Computed values

According to HSE06, the Ti_{Al}-Be_{Al} associate in wurtzite aluminum nitride (P6_3mc) (charge -1, spin 1/2, about Cs symmetry, nucleus: N with 1 Be at 1.83 Å, 2 Al at 1.85 Å and 1 Ti at 1.91 Å, 1.91 Å from the atom with the most spin) has a ¹⁴N isotropic hyperfine coupling constant of -3.27 MHz, a nitrogen-14 anisotropic hyperfine parameter (A∥ − a)/2 of 0.22 MHz, a CQ(¹⁴N) of -1.13 MHz, an asymmetry of the EFG tensor of 0.23, a site spin magnetisation (Voronoi-cell integration) of -0.012 electrons and an atomic s spin population ρs (PAW sphere) of -0.001 electrons.
At the HSE06 level, the point defect Nb_{Si} in beta-silicon nitride (P6_3/m) (charge -1, spin 1, about Cs symmetry, nucleus: N with 2 Si at 1.69 Å and 1 Nb at 2.13 Å, 2.13 Å from the atom with the most spin) shows a ¹⁴N isotropic hyperfine coupling constant of -3.94 MHz, a nitrogen-14 anisotropic hyperfine parameter (A∥ − a)/2 of -0.33 MHz, a CQ(¹⁴N) of -1.53 MHz, an asymmetry of the EFG tensor of 0.72, a site spin magnetisation (Voronoi-cell integration) of 0.067 electrons and an atomic s spin population ρs (PAW sphere) of -0.003 electrons.
According to HSE06, the Si_{B}-Mg_{B} associate in h-boron nitride (at the measured lattice, charge +1, spin 1/2, about C1 symmetry, nucleus: N with 1 B at 1.39 Å, 1 Si at 1.63 Å and 1 Mg at 1.97 Å, 2.6 Å from the atom with the most spin) has a ¹⁴N isotropic hyperfine coupling constant of 25.3 MHz, a nitrogen-14 anisotropic hyperfine parameter (A∥ − a)/2 of 5.82 MHz, a CQ(¹⁴N) of -1.27 MHz, an asymmetry of the EFG tensor of 0.73, a site spin magnetisation (Voronoi-cell integration) of 0.110 electrons and an atomic s spin population ρs (PAW sphere) of 0.010 electrons.
According to r2SCAN on HSE06 geometries, the point defect Rh_{Ga} in wurtzite gallium nitride (P6_3mc) (charge +1, spin 1/2, about C1 symmetry, nucleus: N with 3 Ga at 1.94 to 1.98 Å and 1 Rh at 2.00 Å, 2.0 Å from the atom with the most spin) (remark: in a test radical the isotropic part was over 25% off the all-electron value) has a ¹⁴N isotropic hyperfine coupling constant of 26.4 MHz and a nitrogen-14 anisotropic hyperfine parameter (A∥ − a)/2 of 8.88 MHz.
According to HSE06, the Zr_{Al}-N_{O} associate in α-alumina (charge -1, spin 1/2, about C1 symmetry, nucleus: N with 3 Al at 1.83 to 1.92 Å and 1 Zr at 2.06 Å, part of the defect, 2.06 Å from the atom with the most spin) has a ¹⁴N isotropic hyperfine coupling constant of -1.54 MHz, a nitrogen-14 anisotropic hyperfine parameter (A∥ − a)/2 of 0.26 MHz, a CQ(¹⁴N) of -1.35 MHz, an asymmetry of the EFG tensor of 0.32, a site spin magnetisation (Voronoi-cell integration) of -0.004 electrons and an atomic s spin population ρs (PAW sphere) of -0.001 electrons.